Calculated properties

Within r2SCAN, CoIrSb₆ (Pmmn) is found to have a shear modulus of 66 GPa and a Young's modulus of 162 GPa. Within r2SCAN, of the electrons alone, at long wavelengths, Sr₈Be₂GeSi₅B₄O₂₈ (P-4) is found to have a birefringence of 0.006 and a refractive index of 1.715. A (102) slab of Mg₈GeSb (P4mm) was studied in r2SCAN+rVV10, where its surface energy equals 0.73 J/m2. α-NaVO₂ was studied in r2SCAN+U, where its volume equals 10.4 Å³/atom. Within DD-r2SCANH with spin-orbit coupling, BeGaNS (P3m1) is found to have a theoretical band gap of 2.11 eV. Mg₄RhPd (P4/mmm) was studied in r2SCAN, where its shear modulus equals 42 GPa and its Young's modulus equals 104 GPa. Within strained cells' stresses (r2SCAN+rVV10), tetragonal thallium indium diselenide (I4/mcm) (temperature: 600, bands: hse06, carriers: electrons, doping: 19) is found to have a longitudinal modulus, as AMSET was given it of 54 GPa. Within HSE06, ScSiTe₃ (R-3) is found to have a formation energy of -0.83 eV/atom. Within Boltzmann equation in r2SCAN, BaSb₂O₆ (barium antimonate) (P-31m) (temperature: 300) is found to have a mean lattice thermal conductivity in r2SCAN at 300 K of 8.38 W/(m K), a lattice thermal conductivity in its worst direction at 300 K by the Boltzmann equation in r2SCAN of 3.94 W/(m K), a ratio of the best direction's lattice thermal conductivity to the worst's at 300 K by the Boltzmann equation in r2SCAN of 2.69, a mean width of the phonons, as a share of their frequency, at 300 K by the Boltzmann equation in r2SCAN of 0.90 % and a share of the lattice thermal conductivity that is tunnelling between modes at 300 K by the Boltzmann equation in r2SCAN of 2.00 %. Li₃LuAt₆ (C2) was studied in r2SCAN+rVV10, where its theoretical least direct gap equals 3.28 eV. LaBiO4 (C2/c) was studied in HSE06, where its volume equals 14.7 Å³/atom. MgZnBr₄ (Cmcm) was studied in r2SCAN, where its lattice thermal conductivity in its best direction at 300 K by the Boltzmann equation in r2SCAN equals 1.75 W/(m K).